DFT results

Task: estimate the DFT (LDA) result for the (0001) surface of Mg2PtSn [P63/mmc] (4.2 Å film) (remark: doubtful).
Answer: work function 2.9 eV

Task: estimate the DFT (r2SCAN) result for tetragonal TaInO4 [I4_1md].
Answer: strong-absorption edge at α = 10 × 10⁴ cm⁻¹ 4.498 eV, optical reflectance for 589 nm light 14.64 %, index of refraction at 589 nm 2.240, k (589 nm) 0.000 and index of refraction at 193 nm 1.788

Task: estimate the vdW-DF3-opt2 result for orthorhombic Sc3Se [Cmcm].
Answer: density of states within about 0.2 eV of the Fermi energy 1.066 states/eV per atom

Q: What does DFT (PBEsol) give for orthorhombic CuSrGe3 [Fmm2]?
A: The calculated bandgap energy is 0.0 eV.

Task: estimate the SOGGA result for a hexagonal Ga3NiRh2Hf3(10-10) slab [P-62m] (6.1 Å film) (remark: doubtful: it includes the strain energy of another functional's geometry).
Answer: specific surface energy 2.4 J/m2

Task: estimate the HSE03 result for a monoclinic Sn6Au3Ni2Co(100) slab [C2/m] (12.7 Å film).
Answer: work function 4.6 eV

Task: estimate the DFT (r2SCAN) result for a tetragonal Al2CaSe4(100) slab [I422] (11.2 Å film).
Answer: electron affinity χ 3.1 eV

Q: What does rSCAN give for orthorhombic Na3H2I [Immm] (remark: doubtful: it includes the strain energy of another functional's geometry)?
A: The heat of formation is -0.7 eV/atom.

Q: What does rev-vdW-DF2 give for orthorhombic SnTe [Pnma]?
A: The a-axis lattice constant is 12.31 Å, the unit-cell parameter b is 4.498 Å, the c-axis length is 4.638 Å, the density ρ is 6.373 g/cc, the mean nearest-neighbor separation is 2.973 Å and the mean Sn–neighbor distance (3 nearest neighbors) is 3.022 Å.
When SnTe (NaCl type, Fm-3m) is measured, the density is 6.43 g/cm³.

Q: What does DFT (PBEsol) give for Mn substituting for Mg in CaMg2Y3 [P4/mmm] (1 in 8)?
A: The substitution energy is 0.9 eV.

Task: estimate the DFT (PBEsol) result for an Al atom occupying a Ni lattice site in monoclinic BiNiF5 [C2/c] (1 in 4) (remark: not the ground state).
Answer: a-axis lattice constant 9.097 Å, unit-cell parameter b 6.585 Å, c-axis length 7.828 Å, average distance from the dopant site to its 6 nearest neighbors 1.825 Å and relative change in volume per atom 0.662 %

Q: What does hybrid DFT (HSE06) give for a F atom occupying an O lattice site (14-fold site) in tetragonal GaBa3O5 [I4/mcm] (1 in 20)?
A: The density of states within about 0.4 eV of the Fermi energy is 0.734 states/eV per atom.

Task: estimate the optB88-vdW result for a H atom occupying an O lattice site in LiNbO3-type TiMgO3 (1 in 24).
Answer: net spin magnetization integrated over the cell 0.998 Bohr magnetons and maximum atom-resolved spin moment 0.667 Bohr magnetons

Q: What does DFT (PBEsol) give for a tetragonal Mo4Nb(101) slab [I4/m] (8.6 Å film)?
A: The work function is 3.9 eV.

Task: estimate the DFT (r2SCAN) result for a tetragonal Cu2BaP2(100) slab [P4/nmm] (8.5 Å film).
Answer: density of states within about 0.2 eV of the Fermi energy 0.410 states/eV per atom

Task: estimate the hybrid DFT (HSE06) result for cubic LaK2O6At [Fm-3m].
Answer: heat of formation -1.7 eV/atom

Task: estimate the MACE-MPA-0 (machine-learned potential) result for the (100) surface of PtNi6Zn2 [C2/m] (3.8 Å film).
Answer: specific surface energy 1.8 J/m2

Q: What does WC give for orthorhombic Al2In3N2P3 [Imm2]?
A: The direction-averaged hole mass mh (harmonic mean) is 0.162 m_0.

Task: estimate the r2SCAN+SOC result for a K atom occupying a Ba lattice site in trigonal Al2Au2MgBa [P-3m1] (1 in 9).
Answer: substitution energy 1.3 eV

Task: estimate the hybrid DFT (HSE06) result for a tetragonal PtTi(110) slab [P4/mmm] (17.7 Å film) (remark: doubtful: it includes the strain energy of another functional's geometry).
Answer: specific surface energy 2.3 J/m2

Q: What does DFT (PBEsol) give for neutral Cu on the S site in hexagonal CuKS [P6_3/mmc] (24-atom cell, from the pure elements)?
A: The defect formation enthalpy ΔHf is 4.4 eV.

Task: estimate the hybrid DFT (HSE06) result for a Ni atom occupying a Co lattice site in rhombohedral CoPtO2 [R-3m] (14.3% Ni).
Answer: density of states within about 0.4 eV of the Fermi energy 0.094 states/eV per atom, spin polarization P close to the Fermi level 3.18 %, net spin magnetization integrated over the cell 2.02 Bohr magnetons and maximum atom-resolved spin moment 1.684 Bohr magnetons

Task: estimate the r2SCAN+SOC result for a Sb atom occupying an As lattice site in tetragonal ZnCa2NAs [P4/mmm] (1 in 6).
Answer: substitution energy 0.4 eV

Task: estimate the DFT (r2SCAN) result for a tetragonal In2Rh(101) slab [I4/mcm] (4.3 Å film).
Answer: work function 4.2 eV

Task: estimate the rev-vdW-DF2 result for a Li atom occupying a Te lattice site (6-fold site) in rhombohedral Te4O9 [R-3] (1 in 8).
Answer: average distance from the dopant site to its 6 nearest neighbors 2.311 Å and relative change in volume per atom 6.789 %

Q: What does DFT (r2SCAN) give for a substitutional vanadium impurity in Rh (12.5% V)?
A: The density of states within about 0.4 eV of the Fermi energy is 1.045 states/eV per atom.

Task: estimate the DFT (PBEsol) result for orthorhombic NbTaHf2O8 [Cmm2] (remark: without LO-TO splitting).
Answer: highest phonon wavenumber at q = 0 (without LO–TO splitting) 675 cm^-1

Task: estimate the DFT (r2SCAN) result for a neutral Si vacancy (site 2 of 5) in Sn3Si5C3Ge5 [Pm] (32-atom cell) (remark: doubtful: the result may have an error that comes from the set-up or the analysis).
Answer: average displacement of first-nearest-neighbor atoms away from the defect site 0.387 Å

Q: What does HSE06+D3(BJ) give for SbAs [Imm2] (remark: doubtful: it includes the strain energy of another functional's geometry)?
A: The mixing energy relative to Sb and As in the Imma structure is -20.26 meV per atom.

Task: estimate the DFT (LDA) result for a (001)-cut slab of PdV (about 12 Å thick).
Answer: work function 5.1 eV

Q: What does DFT (r2SCAN) give for SrWO4 [P2/c] (remark: doubtful: it includes the strain energy of another functional's geometry)?
A: The heat of formation is -2.8 eV/atom.
As measured, SrWO4 (I41/a) has a formation enthalpy of -398.3 kcal/mol (298 K).

Task: estimate the DFT (r2SCAN) result for CoZnSb [F-43m].
Answer: a-axis lattice constant 5.846 Å